First-principles data

With HSE, we obtain for HfTi3Ge2C6 in P3m1 (remark: doubtful) an orientationally averaged effective hole mass (harmonic average) of 1.522 m_e. With DFT-LDA, we obtain for C5Si4Ti in #82 (remark: doubtful) an orientationally averaged effective hole mass (harmonic average) of 1.228 m_e. With r²SCAN, we obtain for Na4AuIBrCl in P2/m (remark: doubtful) an orientationally averaged effective hole mass (harmonic average) of 0.805 m_e. Calculations on LiLuNiSn in F-43m with r²SCAN yield an orientationally averaged effective hole mass (harmonic average) of 0.260 m_e. With rVV10, we obtain for ordered HfTeSe2.5S1.5 in #1 an orientationally averaged effective hole mass (harmonic average) of 0.180 m_e, a VRH shear modulus G of 21.01 GPa, an E_VRH of 52.17 GPa, a max. Γ phonon freq. (computed cell) of 286.8 1/cm, a mixing energy relative to HfTeSe4 and HfTeS4 in the C2/m structure of -4.361 meV/atom and a Poisson's ratio (Voigt–Reuss–Hill average) of 0.242. Calculations on ordered AuGa0.5Al0.5O2 in #51 with GGA-PBEsol (remark: doubtful: the gap is so narrow that the bands may be inverted) yield an orientationally averaged effective hole mass (harmonic average) of 0.705 m_e. Calculations on AlAsPY in #156 with DFT-LDA yield an orientationally averaged effective hole mass (harmonic average) of 1.302 m_e. Calculations on Li3O4Sb in #218 with HSE yield an orientationally averaged effective hole mass (harmonic average) of 1.612 m_e and a max. Γ phonon freq. (computed cell) of 767.6 1/cm. Calculations on Al2AsB2P3 in #6 with r²SCAN+D3(BJ)+SOC yield an orientationally averaged effective hole mass (harmonic average) of 0.421 m_e and a mixing energy relative to AlBP2 and AlBAs2 in the Pmn21 structure of -15.66 meV/atom. With DFT-LDA, we obtain for O5Ra3SSr3 in #8 (remark: doubtful) an orientationally averaged effective hole mass (harmonic average) of 1.381 m_e. Calculations on AlRbS2 in #40 with DFT-LDA (remark: doubtful) yield an orientationally averaged effective hole mass (harmonic average) of 1.897 m_e. Calculations on ordered RbCaAs0.5Sb0.5 in #99 with TASK (remark: doubtful) yield an orientationally averaged effective hole mass (harmonic average) of 4.697 m_e.